Calculated properties

We ran r2SCAN on Ca3BiH4 (P4/mmm) and found that its magnetization M is 0.00 μ_B/atom.
When SiOSe (Cmc21) is calculated with r2SCAN+rVV10, the ε(0) is 5.9.
We ran r2SCAN on CsGaH4 (P42/nmc) and found that its mean atomic volume is 20.1 Å^3/atom.
We ran an optimally tuned hybrid (PBE-based, with a spin-orbit correction) on Cd2LaSbO6 (P42/n, tetragonal) and found that its computed smallest vertical gap minus fundamental gap at the optimally tuned hybrid level is 0.00 eV.
When Al3Mo2Zr3B (P63/mcm, hexagonal) is calculated with PBEsol, the PBEsol orientation-averaged coefficient of linear thermal expansion α at 300 K in the full quasiharmonic approximation is 7.0 ppm/K and the proportion of the expansion from γ > 0 modes offset by γ < 0 modes at 300 K in PBEsol is 1 %.
When WTi (Fd-3m, cubic) is calculated with r2SCAN, the mass density is 11.93 g/cm^3, the energy of cohesion is 6.34 eV per atom and the DOS at the Fermi level is 1.382 per eV per atom.
We ran PBEsol on thallium aluminum molybdate (P-3m1, trigonal) and found that its mean atomic volume is 16.4 Å^3/atom.
We ran r2SCAN on HgRb2O2 (I4/mmm, tetragonal) and found that its ε(0) is 6.4.
When Y2TlGe2 (P4/mbm) (wavelength: 390, thickness: 10) is calculated with r2SCAN, from the optical spectrum, the plasma frequency ωp of the free electrons is 3.90 eV.
We ran r2SCAN+rVV10 on BiPdPa (F-43m, cubic) and found that its magnetization M is 0.00 μ_B/atom.
When CoNaCs2F6 (Fm-3m, cubic) is calculated with HSE06, the computed bandgap energy is 4.16 eV.
We ran r2SCAN+rVV10 on InCuSi2As4 (I-4, tetragonal) and found that its electron effective mass for density of states calculations is 0.34 m0, its m*e along the lightest axis is 0.17 m0, its m*e along the heaviest axis is 0.25 m0, its energy separation to the next conduction band at the CBM is 0.41 eV, its hole DOS mass is 0.55 m0 and its effective hole mass mh* along the direction of smallest mass is 0.33 m0.
When BiPbAg2Rb4 (Amm2, orthorhombic) is calculated with r2SCAN+rVV10, the max. atomic moment is 0.15 μ_B, the net magnetization is 0.04 T and the magnitude of the spin polarization at the Fermi level is 96 %.
When SnIrTh (P-62m, hexagonal) is calculated with r2SCAN, the mass density is 13.24 g/cm^3, the energy of cohesion is 6.41 eV per atom and the DOS at the Fermi level is 0.217 per eV per atom.
We ran r2SCAN, of the electrons alone, at long wavelengths on WNbLiO6 (R3, rhombohedral) and found that its n is 2.280 and its optical birefringence is 0.074.
We ran r2SCAN on cubic antiperovskite ZnNi3N and found that its E_form is -0.17 eV per atom.